HSE06 gives a C atom (bonded to 1 C at 1.53 Å and 3 Si at 1.94 to 1.99 Å; 1.7 Å from the defect's centre; 5.4 Å into the 4H-SiC from the interface) at a Si vacancy (charge +2; 5.3 Å into the 4H-SiC from the interface) in a stack of SiO2/4H-SiC(11-20) (remark: one small model of the interface; atoms move off their sites) an IAO partial charge on C in the ground state of -0.74 e.